## Nb3 Pt4 Si4 W1 in Pm, no. 6
DFT-r2SCAN results
mean density of states in a window of roughly ±0.4 eV centred on E$_F$: 0.503 states/eV per atom

## Co3 Ir1 Ni1 in Imm2, no. 44, -1% biaxial strain parallel to (010)
rVV10 results
mean density of states in a window of roughly ±0.4 eV centred on E$_F$: 1.377 states/eV per atom
maximum local spin moment: 1.706 μB
strain energy: 2.399 meV per atom
mean biaxial stress (tension positive): -3.314 GPa

## La1 N2 Ru1 in P3$_1$21, no. 152
OFR2 results
mean density of states in a window of roughly ±0.4 eV centred on E$_F$: 0.619 states/eV per atom

## Se8 Sn2 Ta1 V1 in P-1, no. 2
optB86b-vdW results
mean density of states in a window of roughly ±0.4 eV centred on E$_F$: 0.460 states/eV per atom
spin polarisation of the electronic states near the Fermi level: 39.10 %
maximum local spin moment: 1.373 μB